Calculations on Cs4Cu3AgO4 in Fmm2 with r²SCAN+D3(BJ) yield a me* of 0.39 m0.
With MACE-MPA-0 (machine-learned potential), we obtain for Mg2OsRuO8 in P2 a volume of 11.2 A^3/atom.
With DFT-PBEsol, we obtain for MgHg2S3 in Cm a B0 of 59 GPa.
With DFT-PBEsol, we obtain for a neutral missing rhodium atom in CdRhF6 in R-3 (32 atoms/cell) a density of states within about 0.4 eV of the Fermi energy of 0.772 states/eV per atom, a spin polarization around the Fermi energy of -60.49 %, a total spin moment ms of the cell of 6.998 Bohr magnetons and a largest single-site spin moment (m_max) of 0.879 Bohr magnetons.
Calculations on a Sr2MnO3F(100) slab in P4/nmm (thickness t = 7.6 Å) with optB88-vdW (remark: not the ground state) yield an E_vac − E_CBM of 3.27 eV.
With DFT-r2SCAN, we obtain for a neutral Pd-on-Mg antisite in Mg2Pd5Au5 in C2/m (36-atom cell, from the pure elements) a formation energy E_f of 1.66 eV.
Calculations on a Ta2V2CN3(11-20) slab in P3m1 (thickness t = 6.2 Å) with DFT-PBEsol yield a workfunction of 4.38 eV.
With DFT-HSE06, we obtain for a SrNiCu2Ga4(10-10) slab in R-3m (thickness t = 4.7 Å) (remark: doubtful) a density of states within about 0.2 eV of the Fermi energy of 0.281 states/eV per atom.
With HSE06+D3, we obtain for AgGaP2S6 in C2 a mean interlayer spacing ⟨d⟩ of 6.606 Å.
Calculations on nickel replacing platinum (14-fold site) in Mg4Pt3 in R-3m (1 out of 12) with DFT-r2SCAN yield a cell parameter a of 4.445 Å, a unit cell dimension c of 21.20 Å, an average distance from the impurity site to the 14 nearest atoms of 2.872 Å and a change in average atomic volume of -0.636 %.
Calculations on the neutral hydrogen interstitial in Pt3Ag5 in R-3m (32 atoms/cell) with r²SCAN+D3(BJ)-ATM+SOC yield a density of states within about 0.4 eV of the Fermi energy of 0.377 states/eV per atom.
With DFT-r2SCAN, we obtain for Pd5Zn4Al in P4/mmm an E_form of -0.66 eV per atom.
With DFT-r2SCAN, we obtain for Cs2HfBrCl4I in I4mm a ρ_calc of 4.137 g cm⁻³, an average nearest-neighbour interatomic distance of 2.811 Å, a cell parameter a of 7.768 Å, a unit cell dimension c of 10.55 Å, an average Br nearest-neighbor distance of 2.610 Å and an average Cl nearest-neighbor distance of 2.443 Å.
With DFT-PBEsol, we obtain for Y16Sc3Al5O36 in P1 an εs of 15.9.
With BEEF-vdW, we obtain for K2Sn3Te5 in C2/m (remark: doubtful: it includes the strain energy of another functional's geometry) an E_form of -0.52 eV per atom.
Calculations on a Sr6Pt2Pd(11-20) slab in P-31m (thickness t = 11.0 Å) with DFT-r2SCAN yield a surface formation energy of 0.64 J m-2.